Simulation summary

tungstic oxide (P21/c, #14) by HSE06 hybrid DFT -> calculated bandgap energy 3.11 eV; vs measured: WO3 (phase not stated): band gap = 2.8 eV (indirect, approximate)
Mg6Pd5In (Immm, #71) by r2SCAN meta-GGA -> per-atom electron population of the occupied Pd(4d) states 9.6, DOS-weighted average of E − E_F over occupied Pd 4d states -3.12 eV, per-atom electron population of the occupied In(5s) states 1.5, DOS-weighted average of E − E_F over occupied In 5s states -5.94 eV, per-atom electron population of the occupied In(5p) states 3.2, DOS-weighted average of E − E_F over occupied In 5p states -2.94 eV
calcium zirconium trioxide (Pbam, #55) by r2SCAN+SOC -> valence-band spin splitting 0.00 meV, valence-band spin-splitting coefficient α 0.00 eV Å, conduction-band spin splitting 0.00 meV, spin-splitting coefficient α_CB 0.00 eV Å
CuCd(AsO4)(OH) (Pnma, #62) by r2SCAN+U -> average on-site plus induced spin moment μ_s per Cu 1 μ_B
Fr2LiAmI6 (Fm-3m, #225) by r2SCAN+rVV10 -> N_V (300 K) 2e+20 per cm³, E(VB) − E(VB−1) in the spin channel of the valence-band maximum 0.00 eV, separation of the valence-band edges of the two spin channels 0.36 eV
Ca6Si3O11(OH)2 (P-1) by r2SCAN shifted to the HSE06 gap -> n (λ = 589 nm, E at 20° to b) 1.67, refractive index at 40° from [001] at a wavelength of 589 nm 1.68, refractive index at 589 nm for light polarized at 48° to a 1.68
Sc2NiCuGa4 (Amm2, #38) by r2SCAN meta-GGA -> ΔH_f -0.61 eV atom⁻¹
Rb2LiYAt6 (Fm-3m, #225) by HSE06 hybrid DFT -> calculated bandgap energy 3.38 eV
Ti6Pd5Sb (Cmmm, #65) by r2SCAN meta-GGA -> ΔH_f -0.53 eV atom⁻¹
C12H12Cl4CuN2 (P-1, #2) by r2SCAN+rVV10 -> net magnetization 0.00 μ_B/atom
Pb6HgCl12 (R-3, #148) by r2SCAN+rVV10 -> per-atom electron population of the occupied Pb(6s) states 2.0, occupied Pb 6s band centre relative to the VBM -6.87 eV, per-atom electron population of the occupied Pb(6p) states 1.2, per-atom electron population of the occupied Hg(5d) states 10, occupied Hg 5d band centre relative to the VBM -3.82 eV, per-atom electron population of the occupied Cl(3p) states 5.5
Ba5P2O (Pnma) by r2SCAN+rVV10 -> nearest-neighbour bond length d(Ba–O) 2.56 Å, nearest-neighbour bond length d(Ba–P) 3.19 Å